{"formula": "P2S7", "sg": "P-1", "xc": "r2SCAN+rVV10 and r2SCAN", "electron polaron mass [m_e]": 2.0}
{"formula": "Zr7Bi", "sg": "Fm-3m", "xc": "r²SCAN", "electrons outside the atoms per formula unit": 0.02}
{"formula": "cadmium(10-10)/1L bismuth telluride", "xc": "r2SCAN+rVV10 with HSE06 band edges", "remark": "this method failed a lab check: a barrier's change between two contacts, against spectra", "electron barrier [eV]": -0.868, "hole barrier [eV]": 1.306}
{"formula": "Ti2Fe3Ir", "sg": "P6_3/mmc", "case": "193Ir Mössbauer parameters", "xc": "r²SCAN", "quadrupole splitting (Ir) [mm/s]": -2.38, "field gradient Vzz (Ir) [×10²¹ V/m²]": -15.4, "field gradient's asymmetry (Ir)": 0.00}
{"formula": "YF3", "sg": "P63/m", "case": "interstitial Cu", "xc": "r2SCAN with HSE06 band edges", "remark": "further charges may be stable", "transition level above valence band (+3/+2) [eV]": 1.18}
{"formula": "CuZn(110)/silica(111) (α-cristobalite type) stack", "xc": "r2SCAN+rVV10", "spacing [Å]": 2.89}
{"formula": "Ti5Au", "sg": "Cmmm", "xc": "r²SCAN", "field gradient Vzz (Au) [×10²¹ V/m²]": 6.78, "field gradient's asymmetry (Au)": 0.70, "quadrupole coupling size (Au) [MHz]": 89.6, "highest NQR line (Au) [MHz]": 48.3}
{"formula": "LaAu4Sb", "sg": "F-43m", "xc": "r²SCAN", "field gradient Vzz (Au) [×10²¹ V/m²]": -22.8, "field gradient's asymmetry (Au)": 0.00, "quadrupole coupling size (Au) [MHz]": 301, "highest NQR line (Au) [MHz]": 151}
{"formula": "PbHSe", "sg": "P21/c", "xc": "r2SCAN+rVV10 shifted to the HSE06 gap", "direct absorption at 589 nm [per μm]": 6.8}
{"formula": "SrMnHfN3", "sg": "P2_1/m", "xc": "r²SCAN", "Neel temperature [K]": 126, "mean field temperature [K]": 993, "magnon bandwidth [meV]": 119}
{"formula": "amorphous Te-Se-Ge-In (18 at.% Se, 8 at.% Ge and 5 at.% In, balance Te)", "xc": "r2SCAN with HSE06's shift", "calculated Tauc gap [eV]": 0.812}
{"formula": "CsVO3", "sg": "Pbcm", "case": "at 300 K", "xc": "r²SCAN", "lattice thermal conductivity (a) [W/(m K)]": 0.55, "lattice thermal conductivity (b) [W/(m K)]": 0.76, "lattice thermal conductivity (c) [W/(m K)]": 2.5}
{"formula": "Sr5Ag", "sg": "C2/m", "xc": "r²SCAN", "resistivity times mean free path along worst axis [×10⁻¹⁶ Ω m²]": 59.2}
{"formula": "O1-nickel dioxide", "sg": "P-3m1", "case": "p-type conduction", "xc": "HSE06+SOC", "Seebeck coefficient at 600 K (doping 1e+18 per cm³) [μV/K]": 812, "Seebeck coefficient at 600 K (doping 1e+19 per cm³) [μV/K]": 614, "Seebeck coefficient at 600 K (doping 1e+20 per cm³) [μV/K]": 415, "Seebeck coefficient at 600 K (doping 1e+21 per cm³) [μV/K]": 218}
{"formula": "Ba8IrAu2", "sg": "C2/m", "xc": "r2SCAN+rVV10", "states at Fermi level [per eV per atom]": 0.74, "unenhanced Sommerfeld coefficient [mJ/(mol K²)]": 19.2}
{"formula": "Ba3MgNb2O9", "sg": "P-3m1", "xc": "r2SCAN with HSE06 band edges", "p type limit above valence band [eV]": 1.49, "n type limit below conduction band [eV]": -0.32}